Calculated properties

[r2SCAN meta-GGA] trigonal Ga2AsSb [P3m1, #156], tellurium-for-antimony substitution (TeSb), 1 out of 9: computed E_LUMO − E_HOMO = 0.000 eV
[MACE-MPA-0 (machine-learned potential)] NaSnP [P63mc], neutral Na vacancy, 24-atom cell, from the pure elements: E_form = 1.14 eV